DFT-PBEsol gives FeCo3Ni2 [P2/m] (remark: without LO-TO splitting) a highest phonon wavenumber at q = 0 (without LO–TO splitting) of 294 cm^-1.
optB88-vdW gives Ba2 Cl2 S1 [P-3m1, trigonal] a V/N of 33.3 Å³ per atom.
HSEsol gives Cu5 Ni1 Pt2 [I4/mmm, tetragonal] (biaxial ε∥ = -1%, (100) plane) an elastic strain energy of 2.209 meV per atom and an average in-plane stress (σxx + σyy)/2 (tensile > 0) of -3.112 GPa.
DFT-r2SCAN predicts that Hg1 Mg1 Se2 Te2 Zn2 [C2, monoclinic] has a V/N of 28.2 Å³ per atom.
DFT-HSE06 gives Ba3 O1 Zn1 [Pm-3m, cubic] a V/N of 33.0 Å³ per atom.
DFT-PBEsol gives Ba1 O6 Sr2 Zn3 [C2, monoclinic] a polycrystalline longitudinal elastic wave velocity vl of 5.083 km s⁻¹, a polycrystalline shear wave velocity of 2.438 km s⁻¹ and an elastic Debye temperature θD of 327.5 K.
PET-OMAD-S (machine-learned potential) predicts that S1 Se1 Sr2 [R3m, rhombohedral] has a relative energy vs. the P4/mmm polymorph of 73.37 meV per atom.
SevenNet-l3i5 (machine-learned potential) predicts that La1 O6 Ta1 Zr1 [P42nm, tetragonal] has a c44 of 44.88 GPa, a polycrystalline Poisson's ratio ν (Hill average) of 0.338, a polycrystalline longitudinal elastic wave velocity vl of 6.280 km s⁻¹, a polycrystalline shear wave velocity of 3.106 km s⁻¹ and an elastic Debye temperature θD of 428.2 K.
HISS predicts that C3 Nb1 Ta3 W2 [P3m1, trigonal] has a V/N of 13.1 Å³ per atom.
PET-OMAD-S+D3(BJ) (machine-learned potential) predicts that Ag2 In1 O4 Sc1 [P-3m1, trigonal] has a lowest zone-center optical phonon frequency (negative if imaginary) of 14.25 cm^-1, a directionally averaged lattice thermal conductivity κL at 300 K of 12.16 W/m-K, a phonon thermal conductivity κph in the plane normal to c at 300 K of 12.89 W/m-K, a lattice thermal conductivity parallel to c (300 K) of 10.70 W/m-K and a κl,avg (300 K, no isotope scattering) of 12.20 W/m-K.
DFT-r2SCAN predicts that PdIn [Pm-3m] (+1.6% uniaxial strain along [110]) has a density ρ of 10.49 g/cm3, a mean nearest-neighbour distance of 2.817 angstrom, a shortest In–X distance (X in the first shell) of 2.817 angstrom, a longest In bond length in the first coordination shell of 2.850 angstrom and an average transverse strain of -0.567 %.
DFT-PBEsol gives In2Ga3AlP6 [P-4m2] (remark: doubtful) a relative permittivity εr (electronic contribution, averaged over directions) of 10.52, a directionally averaged lattice thermal conductivity κL at 300 K of 31.43 W/m-K, a phonon thermal conductivity κph in the plane normal to c at 300 K of 36.26 W/m-K, a lattice thermal conductivity parallel to c (300 K) of 21.77 W/m-K, a κl,avg (300 K, no isotope scattering) of 32.16 W/m-K and a polarization-averaged long-wavelength refractive index of 3.244.
DFT-PBEsol predicts that Al1 Ga1 Na2 Te4 [I-42m, tetragonal] (remark: doubtful) has a relative permittivity εr (electronic contribution, averaged over directions) of 9.117 and a polarization-averaged long-wavelength refractive index of 3.019.
DFT-r2SCAN predicts that Hf1 N4 Ru1 Zr2 [I4/mmm, tetragonal] has a DOS near EF (about ±0.2 eV) of 0.382 states/eV per atom.
MACE-MPA-0 (machine-learned potential) gives β-MoB [Cmcm, orthorhombic] (remark: without LO-TO splitting) a highest phonon wavenumber at q = 0 (without LO–TO splitting) of 675 cm^-1.
SevenNet-0 (machine-learned potential) gives Ag1 I4 Li2 Na1 [I-42m, tetragonal] an enthalpy of formation of -1.11 eV atom⁻¹.